Calculated properties

Crystal & Case & Method & Remark & Result \\
\hline
oxygen interstitial close to the amorphous HfO$_2$/amorphous Al$_2$O$_3$ interface & 3.2 Å into the amorphous HfO2 from interface 2, bonded to 1 Al + 1 Hf + 1 O at charge +2, bonded to 1 Al + 2 Hf at charge -2, Fermi level at the VBM of amorphous HfO2, against O2 molecules & HSE06 & one site in one model; not checked against measurements & ΔE$_f$, charge state +1 -0.44 eV; ΔE$_f$, charge state 0 0.80 eV; ΔE$_f$, charge state -1 3.18 eV \\
adsorbed COOH on Rh(211) bearing 1.7 preadsorbed 1,1,1,5,5,5-hexafluoroacetylacetonate (hfac) groups per nm² & 1.78 nm² cell, hfac: hexafluoroacetylacetonate & rev-vdW-DF2 & this method missed its lab check on clean surfaces; the layer has a lower arrangement that the search missed; the search may have missed a lower arrangement of the layer & ΔE$_f$ (vs. H$_2$O(g), CH$_4$(g), H$_2$(g)) 0.73 eV \\
interstitial O at the interfaces of SiO$_2$ with both polar surfaces of 4H-SiC & 5.0 Å into the amorphous SiO2 from interface 2, the C face, (000-1), of 4H-SiC against SiO2, bonded to 2 Si at charge 0, bonded to 2 Si at charge -2, Fermi level at the VBM of 4H-SiC, against O2 molecules & r²SCAN & one site in one model; its depth differs with its charge; not checked against measurements & ΔE$_f$, charge state -1 2.67 eV \\
interstitial H near the interface of amorphous Al2O3 on monolayer MoS2 & 0.4 Å into the monolayer MoS2 from interface 1, bonded to 1 O at charge +1, bonded to 1 S at charge -1, Fermi level at the VBM of monolayer MoS2, against H2 molecules & HSE06+D3(BJ) & one site in one model; not checked against measurements & ΔE$_f$, charge state -1 3.23 eV \\